Computed values

Formula, Space group, Method, Directional harmonic mean hole mass ⟨1/m_h*⟩⁻¹ [m_0]
C7H10Se5, P1, GAM, 2.099
MgHgZn3Se5, Imm2, WC, 0.264